Compound, Case, Theory, Remark, "Log10 of the reaction probability per collision from the gas (300 °C, if the layer doesn't block it)"
elementary step (CH₃)₃CNH₂* → CH₃C(CH₂)(CH₃)NH₂* + H* on Rh(111) precovered with 1.9 cyclopentadienyl groups per nm², lateral cell area: 1.57 nm², harmonic transition-state theory on RPBE//rev-vdW-DF2, "any barrier to entering the layer is left out; may be too fast, as any rise to the separated fragments isn't counted", -14.7
the reaction O3* → O2* + O* on Ir(111) precovered with 5.8 O per nm², 1.03 nm² cell, harmonic transition-state theory on optB88-vdW//rev-vdW-DF2, the same calculation in rev-vdW-DF2 missed its lab check on clean surfaces' barriers; any barrier to entering the layer is left out; no saddle was found on the path, 0.0
*MoO₂I₂ → *MoOI₂ + *O on Mo(321) predosed with oxygen to 10.8 atoms nm⁻², lateral cell area: 1.11 nm², harmonic transition-state theory on rev-vdW-DF2, "this method missed its lab check on clean surfaces' barriers; the barrier may be far too high, as the path may not begin at the reactant's lowest pose; the saddle has no imaginary mode on a rigid slab; the layer rearranges into a higher form than its reference, and a lower one may exist; may be too fast, as any rise to the separated fragments isn't counted", 0.0